SiC (silicon carbide) in R3m, #160, sheet, thickness of 2 layers
functional: r2SCAN+rVV10
me*: 0.52 m_0

(110)-oriented CuNi4Pt5 surface in P4/mmm, #123, film 7.6 angstroms in thickness
functional: DFT (r2SCAN)
work function Φ: 5.13 eV

Nb2AlYO8 in C2, #5
functional: DFT-PBEsol
remark: doubtful
hole eff. mass (directional harmonic avg.): 2.380 m_0

GaZnTi in P-6m2, #187
functional: DFT (r2SCAN)
electronic DOS in a window of about ±0.4 eV centered on the Fermi energy: 0.426 states/eV per atom

Ga3BP4 in Amm2, #38, germanium substituting for boron, 1 in every 4 substituted
functional: DFT (LDA)
calculated widest band gap in the vicinity of the Fermi level: 0.400 eV
calculated E_gap (HOMO-LUMO): 0.000 eV

Ru3Ir2Cu2Al3 in P-1, neutral Ru-on-Ir antisite, 30-atom cell
functional: DFT (r2SCAN)
electronic DOS in a window of about ±0.4 eV centered on the Fermi energy: 0.871 states/eV per atom

Cs2TaBr6 in Fm-3m, (110) surface, 15.1 Å film
functional: HSE12s
work function Φ: 3.93 eV

Ga3Rh4Sc in R-3m, #166
functional: PET-OMat-S (machine-learned potential)
average volume per atom: 14.6 Å3/atom

CdK2Cs2P2 in R-3m, #166, neutral antisite potassium on the cesium sublattice, 49-atom supercell, elemental reference states
functional: PET-MAD-S 1.6 (machine-learned potential)
E_form: 0.03 eV

(100)-oriented ordered AlP0.5As0.5 surface in Pmn21, #31, film 9.8 angstroms in thickness
functional: DFT-PBEsol
E_vac − E_CBM: 4.00 eV

stannite CZGS in I-42m, #121, bismuth substituting for copper, 1 in every 10 substituted
functional: GAM
remark: doubtful: it includes the strain energy of another functional's geometry
substitution energy: 3.18 eV

InCa3Na3P4 in P63mc, #186
functional: r2SCAN+D4
calculated widest band gap in the vicinity of the Fermi level: 1.290 eV
calculated E_gap (HOMO-LUMO): 1.290 eV

CoLa2SiGe in Cm, #8
functional: PET-OMat-S (machine-learned potential)
average volume per atom: 22.8 Å3/atom

Rh2Cr in P-62m, #189
functional: DFT-PBEsol
C33: 477.4 GPa
C44: 116.4 GPa
VRH Poisson's ratio: 0.301
polycrystalline longitudinal sound velocity: 6.488 km s⁻¹
polycrystalline shear wave velocity: 3.460 km s⁻¹
Debye temperature from elastic wave velocities: 492.0 K

BaSnO3 (barium tin oxide) in R-3, #148, neutral vacancy on the barium sublattice, 40-atom supercell, elemental reference states
functional: DFT (r2SCAN)
E_form: 8.37 eV

Al6Cu3Co in P3m1, #156, silicon substituting for aluminum (site 6 of 6), 1 in every 18 substituted
functional: DFT (r2SCAN)
substitution energy: 0.99 eV